[DFT-LDA] ordered Ta0.5Nb0.5SeSI2, atomically thin sheet, uniaxial ΔL/L0 = +3% along the in-plane direction orthogonal to a shortest lattice vector: ionization potential = 5.31 eV
[DFT (PBEsol)] 3C-SiC (F-43m), -2% biaxial strain in the (001) plane: lowest Γ-point phonon frequency excluding acoustic modes (imaginary reported as negative) = 806.2 1/cm, mean high-frequency relative permittivity = 7.017, directionally averaged long-wavelength refractive index = 2.649, ne − no = 0.026 [lab value: unstrained SiC (3C, F-43m): electronic permittivity 6.38 (298 K); unstrained SiC (cubic, F-43m): refractive index 2.65 (at 589 nm); unstrained SiC (hexagonal (synthetic moissanite), P63mc): size of the birefringence 0.043 (single crystal, at 589 nm)]
[rev-vdW-DF2] NiN6H12O4 (C2/m, No. 12): magnetization M = 0.09 Bohr magnetons per atom
[DFT-LDA] rutile MnO2 (remark: not the ground state; doubtful): ΔHf = -1.93 eV atom⁻¹ [lab value: formation enthalpy -520.03 kJ/mol (pyrolusite, 298 K)]
[DFT (PBEsol)] Ru2Ga (Cmmm), on the lattice of Fe2Ga: avg. NN distance rNN = 2.391 angstrom, ⟨d⟩ from the Ru site to its 11 NNs = 2.538 angstrom
[PBE0] zinc-blende SnC (remark: doubtful: the pseudopotential, basis or grid may have caused an error): calculated E_gap = 2.70 eV
[DFT (r2SCAN)] PbCuPF (P4/mmm, No. 123): ΔHf = -0.67 eV atom⁻¹
[MACE-MPA-0 (machine-learned potential)] In5Al2Sb7 (R3m, No. 160): bulk modulus K = 42 GPa